Calculated properties

SevenNet-0 (machine-learned potential) predicts that MnMoNb6 in Cmmm, no. 65 has a GH of 23.21 GPa, a VRH Young's modulus of 66.98 GPa, a Poisson's ratio νH in the Hill approximation of 0.443, a longitudinal sound speed in the polycrystalline material of 5.147 km s⁻¹, a transverse elastic wave velocity in the polycrystal of 1.644 km s⁻¹ and a Debye temperature from elastic constants of 216.2 K.
EAM (force field) gives Ni3PtPd in Pm, no. 6 a GH of 51.50 GPa, a VRH Young's modulus of 141.3 GPa, a highest Γ-point phonon frequency of the simulation cell of 274.6 1/cm, an energy of mixing ΔE_mix (reference states: Pt2Ni3 and Pd2Ni3, both in space group Pm) of 18.00 meV per atom, a Poisson's ratio νH in the Hill approximation of 0.372 and a longitudinal sound speed in the polycrystalline material of 4.450 km s⁻¹.
MACE-MPA-0+D3(BJ) (machine-learned potential) gives Hg4SrZn3O8 in R-3m a GH of 16.56 GPa, a VRH Young's modulus of 46.85 GPa, an elastic stiffness coefficient c11 of 122.6 GPa, an elastic stiffness coefficient c12 of 52.99 GPa, an elastic stiffness coefficient c13 of 62.20 GPa and an elastic stiffness coefficient c33 of 279.9 GPa.
DFT (PBEsol) predicts that PdAg2F4 in P21/c, no. 14 has a GH of 11.18 GPa, a VRH Young's modulus of 31.60 GPa, a Poisson's ratio νH in the Hill approximation of 0.413, a longitudinal sound speed in the polycrystalline material of 3.352 km s⁻¹ and a transverse elastic wave velocity in the polycrystal of 1.291 km s⁻¹.
MACE-MPA-0 (machine-learned potential) predicts that Al2NiY in Cmcm, no. 63 has a GH of 54.11 GPa, a VRH Young's modulus of 132.9 GPa, a Poisson's ratio νH in the Hill approximation of 0.228, a longitudinal sound speed in the polycrystalline material of 5.725 km s⁻¹, a transverse elastic wave velocity in the polycrystal of 3.397 km s⁻¹ and a Debye temperature from elastic constants of 428.6 K.
SevenNet-l3i5 (machine-learned potential) gives SnCd5ZnO8 in Immm, no. 71 (remark: doubtful: the cell is unstable against strain in DFT) a GH of 23.99 GPa, a VRH Young's modulus of 66.76 GPa, a Poisson's ratio νH in the Hill approximation of 0.392, a longitudinal sound speed in the polycrystalline material of 4.401 km s⁻¹, a transverse elastic wave velocity in the polycrystal of 1.857 km s⁻¹ and a Debye temperature from elastic constants of 259.9 K.
MACE-MPA-0+D3(BJ) (machine-learned potential) predicts that Zn2LuYP2O2 in P2/m, no. 10 has a GH of 54.00 GPa, a VRH Young's modulus of 139.2 GPa, a highest Γ-point phonon frequency of the simulation cell of 468.9 1/cm, an energy of mixing ΔE_mix (reference states: LuZnPO and YZnPO, both in space group R-3m) of -4.256 meV per atom, a Poisson's ratio νH in the Hill approximation of 0.289 and a longitudinal sound speed in the polycrystalline material of 5.352 km s⁻¹.
PET-OMAD-S (machine-learned potential) gives ordered Cu2Sn0.5Si0.5SeTe2 in Cm, no. 8 a GH of 20.12 GPa, a VRH Young's modulus of 54.10 GPa, a highest Γ-point phonon frequency of the simulation cell of 340.0 1/cm, an energy of mixing ΔE_mix (reference states: Cu2SiSeTe2 and Cu2SnSeTe2, both in space group Cmc21) of 1.750 meV per atom, a Poisson's ratio νH in the Hill approximation of 0.345 and a longitudinal sound speed in the polycrystalline material of 3.784 km s⁻¹.
PET-OMAD-S (machine-learned potential) predicts that WS2O in P4/mmm, no. 123 has a GH of 62.42 GPa, a VRH Young's modulus of 162.4 GPa, a Poisson's ratio νH in the Hill approximation of 0.300, a longitudinal sound speed in the polycrystalline material of 6.417 km s⁻¹, a transverse elastic wave velocity in the polycrystal of 3.427 km s⁻¹ and a Debye temperature from elastic constants of 415.6 K.
PET-MAD-S 1.6 (machine-learned potential) predicts that La5TlSe3S in Cm has a GH of 31.41 GPa, a VRH Young's modulus of 81.53 GPa, a highest Γ-point phonon frequency of the simulation cell of 217.8 1/cm, an energy of mixing ΔE_mix (reference states: La5TlSe4 and La5TlS4, both in space group I4/m) of 3.761 meV per atom, a Poisson's ratio νH in the Hill approximation of 0.298 and a longitudinal sound speed in the polycrystalline material of 4.030 km s⁻¹.
MACE-MPA-0 (machine-learned potential) predicts that GaY3Se4S2 in P1, no. 1 has a GH of 23.64 GPa, a VRH Young's modulus of 61.59 GPa, a highest Γ-point phonon frequency of the simulation cell of 307.6 1/cm, an energy of mixing ΔE_mix (reference states: Y3GaS6 and Y3GaSe6, both in space group Cmc21) of 3.121 meV per atom, a Poisson's ratio νH in the Hill approximation of 0.303 and a longitudinal sound speed in the polycrystalline material of 4.221 km s⁻¹.
PET-OMAD-S (machine-learned potential) gives Sr4YPt4 in C2/m (remark: doubtful: it relaxed to a cell whose proportions differ from the given one's by over 8%) a GH of 20.25 GPa, a VRH Young's modulus of 53.78 GPa, a highest Γ-point phonon frequency of the simulation cell of 176.3 1/cm, a Poisson's ratio νH in the Hill approximation of 0.328, a longitudinal sound speed in the polycrystalline material of 3.044 km s⁻¹ and a transverse elastic wave velocity in the polycrystal of 1.540 km s⁻¹.
DFT (PBEsol) gives Eu3BaH4Cl4 in I4mm, no. 107 a GH of 25.20 GPa, a VRH Young's modulus of 63.42 GPa, a highest Γ-point phonon frequency of the simulation cell of 953.0 1/cm, a maximum local spin moment of 6.739 μB, an energy of mixing ΔE_mix (reference states: EuHCl and BaHCl, both in space group P4/nmm) of 22.45 meV per atom and a Poisson's ratio νH in the Hill approximation of 0.259.
PET-OMat-S (machine-learned potential) gives Mo2TiSi3Ge3 in C2, no. 5 a GH of 115.9 GPa, a VRH Young's modulus of 281.9 GPa, a highest Γ-point phonon frequency of the simulation cell of 363.9 1/cm, an energy of mixing ΔE_mix (reference states: TiMo2Ge6 and TiMo2Si6, both in space group C222) of 35.52 meV per atom, a Poisson's ratio νH in the Hill approximation of 0.216 and a longitudinal sound speed in the polycrystalline material of 6.840 km s⁻¹.
SevenNet-0 (machine-learned potential) predicts that Ni7Co4Fe in P-1, no. 2 has a GH of 66.80 GPa, a VRH Young's modulus of 180.3 GPa, a Poisson's ratio νH in the Hill approximation of 0.349, a longitudinal sound speed in the polycrystalline material of 5.708 km s⁻¹, a transverse elastic wave velocity in the polycrystal of 2.747 km s⁻¹ and a Debye temperature from elastic constants of 413.6 K.
DFT (PBEsol) predicts that Sn2Ge3Se2Te3 in R3m has a GH of 17.69 GPa, a VRH Young's modulus of 46.81 GPa, an elastic stiffness coefficient c11 of 95.73 GPa, an elastic stiffness coefficient c12 of 22.23 GPa and an elastic stiffness coefficient c13 of 29.19 GPa.